Computed values

1. Nb2TiSnS8 [P-1]: HISS (remark: doubtful: it includes the strain energy of another functional's geometry) alloy formation enthalpy from the C2/m parent compounds NbSnS4 and NbTiS4 31.19 meV per atom